Computed values

| compound | symmetry | experiment | theory | calculated VBM–CBM gap [eV] |
|---|---|---|---|---|
| V2Bi4O11 | P21/c, #14 | - | HSE06 | 3.55 |
| Zr2Si2TeSe | P4mm, #99 | - | r2SCAN+rVV10 | 0.00 |
| Sc4Zr3O12 | R-3 | - | HSE06 | 5.51 |
| CsC8Te | P21/c, #14 | - | r2SCAN+rVV10 | 0.00 |
| TiLiSiO4 | P4122, #91 | - | HSE06 | 2.89 |
| Mg2ScO5B | Pbam, #55 | - | HSE06 | 6.61 |
| Ga2SbO5 | Cmcm | - | r2SCAN+rVV10 | 0.00 |
| Ca4Sb6O19 | I23, #197 | - | HSE06 | 4.22 |
| Sn15Zn16TeO48 | R3, #146 | - | r2SCANh | 2.06 |
| AlSc3Te4Se2 | I41/amd, #141 | - | HSE06 | 0.53 |
| zinc-blende GaN | - | band gap 3.3 eV (zincblende, 0 K, direct) | DD-RSH-CAM with spin-orbit coupling | 3.41 |
| NiLuB4 | Pbam, #55 | - | r²SCAN | 0.00 |
| Au2SrF8 | I-4, #82 | - | HSE06 | 4.72 |
| X2-Sc2SiO5 | C2/c | - | DD-RSH-CAM | 8.33 |
| BeZn4S5 | I-4m2, #119 | - | HSE06 | 3.76 |
| MoBi14YAs8S12 | Cm, #8 | - | HSE06 | 0.84 |